First-principles data

Zn2PdO4 (space group Imma), electrons
functional: r²SCAN + spin-orbit coupling
remark: The undoped crystal's own electrons and holes change the coefficient by 10 μV/K or more up to 10¹⁸ per cm³ at 300 K, up to 10¹⁹ at 600 K and up to 10²⁰ at 900 K, and the second set's often at heavier doping and lower temperature too. Those values hang on the gap, and on giving electrons and holes the same relaxation time. r2SCAN usually makes a gap too narrow. HSE06 gives these bands a gap of 1.53 eV
S (300 K, doping 1e+18 cm⁻³): -416 μV/K
S (300 K, doping 1e+19 cm⁻³): -252 μV/K
S (300 K, doping 1e+20 cm⁻³): -148 μV/K
S (300 K, doping 1e+21 cm⁻³): -69 μV/K

barium aluminum arsenide (BaAl<sub>2</sub>As<sub>2</sub>) (space group P2<sub>1</sub>/c, No. 14), holes in the valence band
functional: r²SCAN + spin-orbit coupling
remark: The undoped crystal's own electrons and holes change the coefficient by 10 μV/K or more up to 10¹⁸ per cm³ at 900 K, and the second set's often at heavier doping and lower temperature too. Those values hang on the gap, and on giving electrons and holes the same relaxation time. r2SCAN usually makes a gap too narrow. HSE06 gives these bands a gap of 1.51 eV
S (300 K, doping 1e+18 cm⁻³): 554 μV/K
S (300 K, doping 1e+19 cm⁻³): 357 μV/K
S (300 K, doping 1e+20 cm⁻³): 172 μV/K
S (300 K, doping 1e+21 cm⁻³): 40 μV/K

tripotassium sodium disulfate (K<sub>3</sub>Na(SO<sub>4</sub>)<sub>2</sub>) (space group P-3m1, No. 164), holes in the valence band
functional: HSE06 + spin-orbit coupling
remark: The holes are so heavy that they may hop rather than move in bands, which the calculation assumes
S (300 K, doping 1e+18 cm⁻³): 814 μV/K
S (300 K, doping 1e+19 cm⁻³): 615 μV/K
S (300 K, doping 1e+20 cm⁻³): 416 μV/K
S (300 K, doping 1e+21 cm⁻³): 216 μV/K

BiGaO2S (space group P4mm), electrons
functional: HSE06 + spin-orbit coupling
S (300 K, doping 1e+18 cm⁻³): -357 μV/K
S (300 K, doping 1e+19 cm⁻³): -170 μV/K
S (300 K, doping 1e+20 cm⁻³): -49 μV/K